{"compound": "(1 0 0) B31 NiSi surface", "system": "7.7 Å thin film", "method": "PBEsol", "remark": "doubtful: it includes the strain energy of another functional's geometry", "surface energy σ [J/m2]": 2.59}
{"compound": "orthorhombic RuB2", "system": "Ni_{Ru} defect, 1-in-8 replacement", "method": "r2SCAN", "ΔE_sub [eV]": 1.57}
{"compound": "(1 0 0) Mo2CSi surface", "space_group": "Pmn21", "system": "7.5 Å thin film", "method": "r2SCAN", "density of states within about 0.2 eV of the Fermi energy [states/eV per atom]": 0.692}
{"compound": "WMo3N4", "space_group": "P-6m2", "method": "PBE", "density of states within about 0.4 eV of the Fermi energy [states/eV per atom]": 0.409}